First-principles data

Cl at the Σ7 (111) twist grain boundary in fcc Cu, 0.86 solute atoms/nm² / DFT-PBEsol (remark: the same calculation in r2SCAN missed its lab check) / solute segregation energy from its most stable site in bulk Cu to the most favourable segregation site (negative for exothermic segregation): -0.56 eV